Calculated properties

1. (111) Ho2GaSi surface (P2_1/m, No. 11): r2SCAN surface energy 1.2 J/m²
2. (103) ordered Mg0.25Cd0.25Zn0.5Se surface (I-42m, No. 121): r2SCAN surface energy 0.6 J/m²